DFT results

formula; space group; case; method; substitution energy [eV]
ordered SnSe0.5Te0.5; R-3m, #166; Bi substituting for Sn (BiSn), sublattice concentration 1/14; PBE; 0.79
silver tin diselenide (AgSnSe2); R-3m, #166; S substituting for Se (SSe), sublattice concentration 1/14; PBE; 0.09
HfTiSe2Te2; P2/m; Br substituting for Se, 1 in 8; PBE+D3(BJ); -0.32
TaTiSi4; F222, #22; Ni substituting for Si (NiSi) (14-fold site), sublattice concentration 1/24; SevenNet-l3i5 (machine-learned potential); 0.27
Al2GaSrSi; P-3m1, #164; Sn substituting for Ga (SnGa), sublattice concentration 1/8; r2SCAN; -0.12
GaInO3; R32, #155; Pb substituting for Ga (PbGa), sublattice concentration 1/8; PBEsol; 3.14
MnMgTe2; P-4m2, #115; Ga substituting for Mg (GaMg), sublattice concentration 1/8; MACE-MPA-0 (machine-learned potential); 1.26
ferroelectric lithium metatantalate; R3c, #161; Mg substituting for Li (MgLi), sublattice concentration 1/8; PBEsol; 0.27